Simulation summary

At the DFT-r2SCAN level, PdCu2In (P4/mmm) shows an a-axis length of 3.900 angstrom and a c-axis lattice parameter of 3.825 angstrom.
According to HISS, a thin film exposing the (11-20) face of LaAuAs (about 9 Å thick (on the ordered crystal's own axes), with Cu for the outermost Au) has a computed electronic band gap of 0.0 eV.
At the MACE-MPA-0 (machine-learned potential) level, V2WB6 (P6/mmm) shows a bulk modulus B of 318 GPa.
At the r2SCAN+rVV10 level, CdOsF6 (R-3) (remark: doubtful: the run may have ended in a false, metastable or unconverged electronic or spin state) shows a DOS within ~0.4 eV of E_F of 0.371 states/eV per atom and a spin polarisation near the Fermi level of -100 %.
At the DFT-r2SCAN level, a (100)-oriented Ag5SF4 surface (I4/m) (7.8 Å film) shows a WF of 5.8 eV.
According to MACE-MPA-0 (machine-learned potential), the neutral point defect H_i in Na10SrSn12 (I-43m) (46-atom cell, from the pure elements) has a defect formation enthalpy ΔH_f of 0.5 eV.
According to BEEF-vdW, a (100)-oriented Y2RuF2 surface (I4/mmm) (3.5 Å film) (remark: doubtful) has a WF of 3.0 eV.
According to PET-OMat-S+D3(BJ) (machine-learned potential), the neutral point defect V_S in GaAlSeS (P-3m1) (32-atom cell, from the pure elements) (remark: doubtful: the cell, or its vacuum, may be too small for this result) has a defect formation enthalpy ΔH_f of 3.0 eV.